Simulation summary

Formula, Symmetry, Theory, Conduction-band effective mass [m_0]
S12Si3Tb4, P21/c, DFT-r2SCAN, 2.80
Cs3H4K, Cmmm, r2SCAN+rVV10, 0.50
LuO3Ti, Cc, r2SCAN+U, 3.30
AsSe2, C2/m, r2SCAN+rVV10, 0.30
BaBeCl4, P21/m, r2SCAN+rVV10, 2.00
Br3Li2Tl, P-4m2, r2SCAN+rVV10, 0.41
BaMo8O24Sr7, P2, r2SCAN+U, 1.50
LiHf2N3, Cmcm, DFT-r2SCAN, 0.30
MgP14Sn, Pnma, DFT-r2SCAN, 1.10
O7PdS2, P21/c, DFT-r2SCAN, 34.00
Cu2F5, C2/c, DFT-r2SCAN, 1.70
NiP2O7, C2, r2SCAN+U, 30.00
Ac3Cl3NpO6, P63/m, DFT-r2SCAN, 4.50
C13H13BrF3NO5, P-1, r2SCAN+rVV10, 9.30
Cl9Cs3V2, P63/mmc, r2SCAN+U+rVV10, 7.40
CdNa2S6Si2, Cc, DFT-r2SCAN, 0.59